[r2SCAN meta-GGA] orthorhombic tantalum(V) nitride, substitutional F on the N site, occupying 8f with 3 Ta neighbours at an average 2.01 Å: QTAIM charge of the F atom with the defect in the +2 charge state = -0.80 e
[r2SCAN meta-GGA] silicon carbodiimide nitride (Aea2, no. 41), substitutional F on the N site, 8b site, CN = 1 (C), d_avg = 1.21 Å: QTAIM charge of the F atom with the defect in the 0 charge state = -0.88 e
[r2SCAN+rVV10] rhombohedral molybdenum disulphide, substitutional F on the S site, 3a site, CN = 3 (Mo), d_avg = 2.40 Å (remark: this charge state isn't settled): QTAIM charge of the F atom with the defect in the -1 charge state = -0.73 e
[r2SCAN meta-GGA] ordered Ge0.25Si0.75 (P-4m2, no. 115), F at an interstitial site, atomically ordered alloy (remark: may be far off, from a poor partition): QTAIM charge of the F atom with the defect in the +1 charge state = -0.97 e, QTAIM charge of the F atom with the defect in the -1 charge state = -0.86 e
[r2SCAN meta-GGA] bixbyite In2O3 (Ia-3), interstitial F: QTAIM charge of the F atom with the defect in the -1 charge state = -0.81 e
[r2SCAN meta-GGA] quartz-type germania, F at an interstitial site: QTAIM charge of the F atom with the defect in the +1 charge state = -0.71 e, QTAIM charge of the F atom with the defect in the 0 charge state = -0.64 e, QTAIM charge of the F atom with the defect in the -1 charge state = -0.77 e
[r2SCAN+rVV10] arsenic selenide (C2/m, no. 12), F at an interstitial site: QTAIM charge of the F atom with the defect in the +1 charge state = -0.73 e, QTAIM charge of the F atom with the defect in the -1 charge state = -0.75 e
[DFT (PBEsol)] TiN(001)/m-HfO2(010)/TiN(001) stack with an interstitial F, 2.3 Å deep in the electrode from interface 1, areal density 9.4×10¹³ cm⁻² (remark: one site in one model; the defect moves or rebonds away from this site): fluorine Bader charge = -0.84 e